hydrogen interstitial close to the amorphous SiO2/amorphous InGaZnO4 interface, z = 1.9 Å into a-InGaZnO4 (z = 0 at interface 2), nearest bonded atoms 1 O at q = +1 and 1 Zn at q = -1 by hybrid DFT (HSE06) (remark: one site in one model; one charge is only metastable; the H stays a proton, with its electrons on the stack's own atoms; this method missed its lab check; includes rebonding) -> vertical level above valence band of amorphous InGaZnO4 (charge 0 to +1) 2.10 eV, relaxation energy after the vertical transition (charge 0 to +1) 2.00 eV, mass-weighted displacement ΔQ between the charge states (+1/0) 13.0 amu^½ Å